Ba4PbTi2SnO12 [P4/mmm, No. 123] by HSE -> bandgap calculated with spin–orbit coupling (SOC) 2.95 eV